Simulation summary

[DFT (PBEsol)] AlGaN2 (space group P3m1), (11-20) facet, 6.3 Å film: electron affinity (EA) = 3.65 eV
[DFT (PBEsol)] rock-salt NaH, (001) facet, 21.5 Å film: electron affinity (EA) = 0.89 eV
[PBE0@PBE] 3C-SiC (space group F-43m), (110) facet, 6.2 Å film, hydrogen-capped: electron affinity (EA) = 2.05 eV
[WC] 6H-ZnS (space group P63mc), (10-10) surface, 10.9 Å film: electron affinity (EA) = 4.19 eV; vs lab value: ZnS (zincblende, F-43m): electron affinity = 3.9 eV